Calculated properties

## amorphous InGaZnO4 with a low mass density of 5.53 g cm⁻³, O atom (bonded to 2 Ga and 1 Zn; 3.85 Å from the defect) at an O vacancy holding one H (charge +1; as H on metal; the missing O was bonded to 1 In, 1 Ga and 1 Zn; nearest metals Zn at 1.9 Å, In at 2.1 Å, Ga at 2.7 Å, Zn at 3.4 Å and Zn at 3.4 Å)
LAK on r²SCAN geometries results
remark: such values missed their lab check; a learned potential made the glass; includes a lasting rearrangement of the glass
nuclear quadrupole coupling constant C_Q of ¹⁷O: 4.88 MHz

## amorphous phase of Al2SiO5, reaction Si-O + H2O → Si-OH + H-O of one molecule with one Si-O bond, representative scissile bond of 1.61 Å, attacked Si center 4-fold coordinated by O, departing O 2-fold by Si with a bond angle of 144°
transition-state theory on r²SCAN+rVV10 results
remark: not checked against measurements; a learned potential made the glass; other bonds change too; the search is unsure in glasses with a metal; the highest of 2 saddles; a higher saddle may lie on the way; no tunnelling or back reaction
log10 of the rate in s⁻¹, normalized per bond, at the equilibrium gas loading for 1 bar and 400 °C: -5.9
log10 of the rate in s⁻¹, normalized per bond, at the equilibrium gas loading for 1 bar and 900 °C: -0.1

## amorphous phase of Si2N2O, one N2 molecule, at one cell's bottleneck, in a ring of 5 Si, 4 N and 1 O atoms, centred 1.04 Å from the nearest atom of the undisturbed glass, closest contact N to O 2.19 Å, at the transition state
r²SCAN+rVV10 results
remark: a learned potential made the glass; for the intact gas, which may also react with the glass
total Bader charge of the molecule: -0.18 e
molecular bond length d: 1.120 Å
largest single-atom displacement of the glass network: 1.15 Å
strain energy of the glass network: 3.25 eV

## amorphous phase of Al2O3, reaction Al-O + HF → Al-F + H-O of one molecule with one Al-O bond, 3 typical bonds, averaged
r²SCAN+rVV10 results
remark: this method missed its lab check on reaction energies; a learned potential made the glass; the search is unsure in glasses with a metal; many such bonds gave no path; at some sites the attacked bond doesn't fully break
energy of the product minus that of the free molecule plus the empty glass: -0.17 eV

## dissociation step *AlH(CH3)Cl → *AlHCl + *CH3 on the (110) facet of NiAl terminated by both Al and Ni
harmonic transition-state theory on r²SCAN+rVV10//rev-vdW-DF2 results
remark: the same calculation in rev-vdW-DF2 missed its lab check on barriers
200 °C forward rate constant, log10(k/s⁻¹): 4.7
300 °C forward rate constant, log10(k/s⁻¹): 6.0
400 °C forward rate constant, log10(k/s⁻¹): 6.9
log10 k_b (s⁻¹ per site, unit coverages) at 300 °C: 10.8
log10 of the reactive sticking coefficient at 300 °C: 0.0

## gas-phase dissociative ionization e⁻ + PH(iPr) → P(iPr) + H⁺ + 2 e⁻
B2GP-PLYP-D3(BJ)//ωB97X-D3(BJ) results
remark: not checked against measurements
thermochemical onset at 0 K: 16.72 eV

## Sr-site-substituted SrTiO3 in the perovskite structure (4 Ca per 8 f.u.), one quasi-random cell, (110) film at -2% biaxial strain, space group Pm
r²SCAN+rVV10 results
remark: not checked against measurements; the perovskite cell's tilts and polarity may come from its cation order; for one orientation of the dopants
strain energy with respect to the stress-free structure: 47.3 meV per formula unit

## ZB ZnO containing titanium dopants on 2.08% of cation sites and compensating cation vacancies at a site fraction of 2.08%, no applied stress, one SQS realization with cell contents Zn46TiO48
LDA results
remark: not checked against measurements
a lattice parameter: 4.493 Å

## reaction of the OH⁻ anion with Ge(SiH3)2F–SiH3 (model compound for SiGe) that cleaves the Ge–Si linkage in water, 3 additional explicit water molecules, 1 M etchant, associative mechanism
ωB97M-V/SMD//B3LYP-D4 results
remark: this method missed its lab check
Gibbs free energy of association of the separated reactants into the reactant complex at 25 °C: 16.7 kJ mol⁻¹
G_rel of the 1st TS (Ge–O formation with 2-fold H transfer, 25 °C, separated reactants as reference): 29.4 kJ mol⁻¹
G_rel of the 1st intermediate (adduct, T = 25 °C, referenced to separated reactants): -17.7 kJ mol⁻¹
ΔG(isolated reactants → transition state 2) for cleavage of the Ge–Si bond at 25 °C: 108.0 kJ mol⁻¹
Gibbs free energy of the second intermediate (bond cleaved, new group on the central atom) relative to the separated reactants at 25 °C: 79.1 kJ mol⁻¹
G_rel of the 3rd TS (H transfer, T = 25 °C, zero at separated reactants): 88.0 kJ mol⁻¹

## CCHC(C)CH(C)O(ads) → CCHC(C)CHC(ads) + O(ads) on the Ru(10-11) surface
optB88-vdW//rev-vdW-DF2 results
remark: not checked against measurements
Δ_rE for separately adsorbed species: -1.68 eV

## electron-impact dissociative attachment of SbF4 gas forming SbF3 and F⁻
PBE0-D3(BJ)//ωB97X-D3(BJ) results
remark: not checked against measurements
thermochemical onset at 0 K: -1.56 eV

## amorphous Si3N4 with 4.3 NH2 and 4.3 NH per nm², reaction N-H* + HfCp(OMe)3 → N-Hf(C5H5)(OMe)2* + MeOH (HfCp(OMe)3 = (cyclopentadienyl)trimethoxohafnium) at a full inhibitor layer of acetic acid (bound by AcOH + NH2* → C2H3O2* + NH3; 4.3 per nm²), less one molecule per cell,, 1.16 nm² cell
rev-vdW-DF2//r²SCAN+rVV10 results
remark: not checked against measurements; its edge-sharing tetrahedra may be unusually reactive; one patch of a glass that a learned potential made; the slab has a lower form
energy of the transition state with respect to the separated reactants: 0.23 eV
barrier height measured from the adsorbed state: 1.09 eV
TS energy on the inhibited surface relative to that on the uninhibited surface, each at its best site: 0.61 eV
final-state energy with products adsorbed, relative to reactants at infinite separation: 0.15 eV
ΔE, separated reactants → separated products: 0.10 eV